In in place of one Si atom 1.9 Å below the Si-terminated TaSi2(10-12) surface | r²SCAN+rVV10 on rescaled rev-vdW-DF2 geometries (remark: the same calculation in rev-vdW-DF2 missed its lab check on pure metals) | E_subst for In replacing Si, with μ(In) = E(InH₃, gas) − (3/2)E(H₂, gas) and μ(Si) = E(solid Si) per atom 0.20 eV | seg. energy (ref. like site at depth 4.2 Å, negative favors this site) 0.27 eV
CH₃N(CH₂)CH₃ on Ni-terminated δ-Ni₂Si(100), indexed with b < a < c | rev-vdW-DF2 | nearest surface Ni distance from adsorbate C 2.00 Å | nearest surface Ni distance from adsorbate N 1.98 Å | d(C–N) in the adsorbate 1.48 Å
unsupported (101) nanosheet comprising 8 cationic layers of orthorhombic Pca21-HfO₂, polar along c, each face carrying 1 H₂O per 36 Å² cell, with 1 H⁺ fewer on the positive face and 1 more on the negative face | HSE06 on r²SCAN+rVV10 geometries (remark: not checked against measurements; sensitive to the arrangement of H; the k-mesh can miss a band edge) | surface ionization energy at the positive end of the polarization 7.01 eV | ionization potential (IP) of the negative polar face 7.24 eV | χ (P⁺ surface) 1.35 eV | χ (P⁻ surface) 1.59 eV | computed band gap E_g (counting any surface states) 5.7 eV
MoSi₂(10-11) surface reaction MoCl₂* → MoCl* + Cl* (hexagonal crystal structure, Si-terminated slab) | r²SCAN+rVV10//rev-vdW-DF2 (remark: the same calculation in rev-vdW-DF2 missed its lab check; a bond is so stretched that an adsorbate may be little more than its pieces; the barrier may be too low, as DFT didn't follow the whole path; the barrier may be far too high, as the path may not begin at the reactant's lowest pose; the path may not begin at the reactant's pose) | barrier height from the adsorbed reactant to the transition state 0.57 eV